Simulation summary

According to PET-MAD-S 1.6 (machine-learned potential), Sc₆PBi₅ (C2/m, No. 12) has a formation energy of -0.99 eV per atom. According to LDA, zirconium platinum sulfide (Zr₃PtS₈) (P-3m1, No. 164) (remark: doubtful: it includes the strain energy of another functional's geometry) has a formation energy of -1.40 eV per atom. At the MACE-MPA-0 (machine-learned potential) level, Pb₃ZrTiRuO₉ (Amm2, No. 38) shows a formation energy of -2.03 eV per atom. At the SCAN level, intermetallic Zn₂Sr (Fd-3m, No. 227) (remark: doubtful: it includes the strain energy of another functional's geometry) shows a formation energy of -0.18 eV per atom. According to r²SCAN, Ge₂ZrSnO₆ (P4/mmm, No. 123) has a formation energy of -1.66 eV per atom. According to vdW-DF2, MgLa2O4 (Cmce) has a formation energy of -3.66 eV per atom. According to LAK, FeNi5As (P4/mmm) has a formation energy of -0.10 eV per atom. At the r2SCAN+D3(BJ)-ATM level, C₁₂H₄F₄Cl₂O₂ (P-1, No. 2) shows a formation energy of -0.47 eV per atom.